bulk FeCl2 (C2/m), etch reaction FeCl2(s) + 2 CH3CN(g) → FeCl2(CH3CN)2(g)
functional: rev-vdW-DF2//r2SCAN+rVV10
remark: only r2SCAN+rVV10 has a lab check's verdict
overall reaction energy per atom removed: 0.10 eV